Crystal	Symmetry	Theory	Result
CsFe₂SnBr₈	P1, No. 1	r2SCAN+U+rVV10 shifted to the HSE06 gap	calculated absorption onset energy minus bandgap 0.03 eV; direct absorption onset at α = 10 μm⁻¹ 2.25 eV; direct optical absorption coefficient α at λ = 589 nm 1.9 per μm; theoretical maximum power conversion efficiency of a 0.5 μm thick solar cell from direct absorption 22.3 %
Li₂TlGaSe₄	I4̄, No. 82	r2SCAN+rVV10	second-order elastic constant C16 -0.8 GPa